1. fluorite-type Al₂Cu, relaxed from I4/mmm: MACE-MPA-0 (machine-learned potential) energy relative to the Fm-3m structure 0.00 meV/atom